{"formula": "potassium rubidium copper phosphide KRb2Cu3P2", "sg": "R-3m", "xc": "DFT (r2SCAN)", "volume per atom [Å^3/atom]": 25.2}
{"formula": "HfZrSnS6", "sg": "Cm", "xc": "DFT (LDA)", "hole conductivity effective mass (directional harmonic mean) [m₀]": 0.600}